Calculated properties

Formula; Symmetry; Functional; Remark; Excess enthalpy over a mechanical mixture of C2/c TiCl4 and C2/c TiBr4 [meV per atom]
TiBrCl3; No. 1; HSE06 hybrid DFT; doubtful: it includes the strain energy of another functional's geometry; 1.273